DFT results

TiNi5 (Cmmm) | r2SCAN+rVV10 | density of states N(E) averaged over approximately EF ± 0.2 eV: 1.018 states/eV per atom